Computed values

transition-state theory on rev-vdW-DF2//r2SCAN+rVV10 run on amorphous HfO2 with 6.7 OH per nm², reaction C6H6O3P* + H* → C6H6 + HO3P* at a full inhibitor layer of phenylphosphonic acid (bound by PhPO3H2 + OH* → PC6H5O3* + H* + H2O; 3.3 per nm²), 1.19 nm² cell (remark: r2SCAN+rVV10 missed its lab check on layers' densities and losses; one patch of a glass that a learned potential made; other bonds change too; the loss may only thin the layer) finished: log10 of the net rate per site in s⁻¹, ignoring competing reactions (150 °C) = -14.1, log10 of the net rate per site in s⁻¹, ignoring competing reactions (250 °C) = -8.9, log10 of the net rate per site in s⁻¹, ignoring competing reactions (350 °C) = -5.3, log10 of the net rate per site in s⁻¹, ignoring competing reactions (450 °C) = -2.8